DFT results

compound, space group, system, method, remark, result
calcium aluminum oxide Ca2Al2O5, Fmmm, at 600 K, r2SCAN, -, "κ_lat (a axis) 3.4 W/(m·K); κ_L,b 2.8 W/(m·K); κ_L along c 3.3 W/(m·K)"
VPd3, Pm-3m, at 600 K, r2SCAN, "metallic, and in good metals electrons carry most of the heat; by PBEsol, their part is 22 W/(m K) at 300 K; the lattice part leaves out scattering by electrons, so may be too high", lattice thermal conductivity κ_L 2.7 W/(m·K); lattice thermal conductivity without isotope scattering 2.7 W/(m·K); lattice thermal conductivity of a polycrystal with 100 nm grains 2.4 W/(m·K); lattice component of thermal diffusivity 0.94 mm²/s; isochoric volumetric heat capacity 2.81 MJ/(m³ K); heat-capacity-weighted anharmonic linewidth (% of frequency) 3.8
Sc2(TeO3)3, P63/m, at 300 K, r2SCAN, -, "κ_lat (a axis) 1.1 W/(m·K); κ_L,b 1.1 W/(m·K); κ_L along c 3.0 W/(m·K)"
wolframite-type ScNbO4, P2/c, at 300 K, r2SCAN, -, lattice thermal conductivity κ_L 8.3 W/(m·K); lattice thermal conductivity without isotope scattering 8.3 W/(m·K); lattice thermal conductivity of a polycrystal with 100 nm grains 6.0 W/(m·K); lattice component of thermal diffusivity 3.1 mm²/s; isochoric volumetric heat capacity 2.67 MJ/(m³ K); heat-capacity-weighted anharmonic linewidth (% of frequency) 1.9
NaMnP, P4/nmm, at 300 K, r2SCAN, -, "κ_lat (a axis) 7.5 W/(m·K); κ_L,b 7.5 W/(m·K); κ_L along c 3.0 W/(m·K)"
osmium telluride OsTe2, Pnnm, at 600 K, r2SCAN, -, "κ_lat (a axis) 13 W/(m·K); κ_L,b 12 W/(m·K); κ_L along c 19 W/(m·K)"
Sr3GeO, Pnma, at 600 K, r2SCAN+rVV10, -, "κ_lat (a axis) 1.1 W/(m·K); κ_L,b 1.1 W/(m·K); κ_L along c 1.1 W/(m·K)"
cadmium gallium tin arsenide CdGa2SnAs4, I-42m, at 300 K, r2SCAN+rVV10, -, "κ_lat (a axis) 12 W/(m·K); κ_L,b 12 W/(m·K); κ_L along c 10 W/(m·K)"
magnesium chromium vanadium oxide Mg2CrV3O8, R-3, at 300 K, r2SCAN+U, -, lattice thermal conductivity κ_L 32 W/(m·K); lattice thermal conductivity without isotope scattering 33 W/(m·K); lattice thermal conductivity of a polycrystal with 100 nm grains 14 W/(m·K); lattice component of thermal diffusivity 11 mm²/s; isochoric volumetric heat capacity 2.85 MJ/(m³ K); heat-capacity-weighted anharmonic linewidth (% of frequency) 0.73
BeCdSi2As4, I-4, at 300 K, r2SCAN, -, lattice thermal conductivity κ_L 17 W/(m·K); lattice thermal conductivity without isotope scattering 17 W/(m·K); lattice thermal conductivity of a polycrystal with 100 nm grains 6.1 W/(m·K); lattice component of thermal diffusivity 9.8 mm²/s; isochoric volumetric heat capacity 1.69 MJ/(m³ K); heat-capacity-weighted anharmonic linewidth (% of frequency) 0.51
Tb2NiMnO6, P21/c, at 600 K, r2SCAN+U, -, "κ_lat (a axis) 3.5 W/(m·K); κ_L,b 3.4 W/(m·K); κ_L along c 3.7 W/(m·K)"
rubidium lutetium oxide RbLuO2, R-3m, at 600 K, r2SCAN, -, lattice thermal conductivity κ_L 4.0 W/(m·K); lattice thermal conductivity without isotope scattering 4.1 W/(m·K); lattice thermal conductivity of a polycrystal with 100 nm grains 3.4 W/(m·K); lattice component of thermal diffusivity 1.6 mm²/s; isochoric volumetric heat capacity 2.46 MJ/(m³ K); heat-capacity-weighted anharmonic linewidth (% of frequency) 4.3
potassium lithium lead oxide K2Li14Pb3O14, Immm, at 300 K, r2SCAN, -, "κ_lat (a axis) 2.2 W/(m·K); κ_L,b 1.9 W/(m·K); κ_L along c 2.2 W/(m·K)"
barium praseodymium palladium oxide BaPr2PdO5, P4/mbm, at 300 K, r2SCAN, -, "κ_lat (a axis) 2.8 W/(m·K); κ_L,b 2.8 W/(m·K); κ_L along c 2.8 W/(m·K)"
defect chalcopyrite CdAl2Se4, I-4, at 300 K, r2SCAN+rVV10, -, "κ_lat (a axis) 4.7 W/(m·K); κ_L,b 4.7 W/(m·K); κ_L along c 4.8 W/(m·K)"
La2NSeF, C2/m, at 600 K, r2SCAN, -, lattice thermal conductivity κ_L 1.7 W/(m·K); lattice thermal conductivity without isotope scattering 1.8 W/(m·K); lattice thermal conductivity of a polycrystal with 100 nm grains 1.5 W/(m·K); lattice component of thermal diffusivity 0.96 mm²/s; isochoric volumetric heat capacity 1.82 MJ/(m³ K); heat-capacity-weighted anharmonic linewidth (% of frequency) 4.9
ThCr2Si2-type BaZn2P2, -, at 300 K, r2SCAN, -, lattice thermal conductivity κ_L 3.2 W/(m·K); lattice thermal conductivity without isotope scattering 3.3 W/(m·K); lattice thermal conductivity of a polycrystal with 100 nm grains 2.3 W/(m·K); lattice component of thermal diffusivity 1.8 mm²/s; isochoric volumetric heat capacity 1.83 MJ/(m³ K); heat-capacity-weighted anharmonic linewidth (% of frequency) 3.0
LiBaH3, Pm-3m, at 300 K, r2SCAN, -, lattice thermal conductivity κ_L 8.4 W/(m·K); lattice thermal conductivity without isotope scattering 8.9 W/(m·K); lattice thermal conductivity of a polycrystal with 100 nm grains 5.1 W/(m·K); lattice component of thermal diffusivity 4.5 mm²/s; isochoric volumetric heat capacity 1.85 MJ/(m³ K); heat-capacity-weighted anharmonic linewidth (% of frequency) 3.4
copper gallium tin selenide CuGaSnSe4, I-4, at 600 K, r2SCAN+rVV10, -, lattice thermal conductivity κ_L 2.4 W/(m·K); lattice thermal conductivity without isotope scattering 2.5 W/(m·K); lattice thermal conductivity of a polycrystal with 100 nm grains 1.6 W/(m·K); lattice component of thermal diffusivity 1.5 mm²/s; isochoric volumetric heat capacity 1.67 MJ/(m³ K); heat-capacity-weighted anharmonic linewidth (% of frequency) 3.4
Sr3Y2Ge3O12, Ia-3d, at 600 K, r2SCAN, -, lattice thermal conductivity κ_L 2.3 W/(m·K); lattice thermal conductivity without isotope scattering 2.5 W/(m·K); lattice thermal conductivity of a polycrystal with 100 nm grains 2.0 W/(m·K); lattice component of thermal diffusivity 0.83 mm²/s; isochoric volumetric heat capacity 2.73 MJ/(m³ K); heat-capacity-weighted anharmonic linewidth (% of frequency) 3.3
GaTeCl, Pnnm, at 300 K, r2SCAN+rVV10, -, lattice thermal conductivity κ_L 2.2 W/(m·K); lattice thermal conductivity without isotope scattering 2.2 W/(m·K); lattice thermal conductivity of a polycrystal with 100 nm grains 1.6 W/(m·K); lattice component of thermal diffusivity 1.6 mm²/s; isochoric volumetric heat capacity 1.37 MJ/(m³ K); heat-capacity-weighted anharmonic linewidth (% of frequency) 1.7
LaAgSe2, P21/c, at 300 K, r2SCAN+rVV10, -, lattice thermal conductivity κ_L 0.88 W/(m·K); lattice thermal conductivity without isotope scattering 0.88 W/(m·K); lattice thermal conductivity of a polycrystal with 100 nm grains 0.72 W/(m·K); lattice component of thermal diffusivity 0.55 mm²/s; isochoric volumetric heat capacity 1.61 MJ/(m³ K); heat-capacity-weighted anharmonic linewidth (% of frequency) 4.4
silver zinc scandium fluoride AgZnScF6, P-31c, at 300 K, r2SCAN, -, lattice thermal conductivity κ_L 1.4 W/(m·K); lattice thermal conductivity without isotope scattering 1.5 W/(m·K); lattice thermal conductivity of a polycrystal with 100 nm grains 1.3 W/(m·K); lattice component of thermal diffusivity 0.58 mm²/s; isochoric volumetric heat capacity 2.52 MJ/(m³ K); heat-capacity-weighted anharmonic linewidth (% of frequency) 6.1
Y3BiO7, P-1, at 600 K, r2SCAN, -, "κ_lat (a axis) 1.9 W/(m·K); κ_L,b 1.9 W/(m·K); κ_L along c 2.1 W/(m·K)"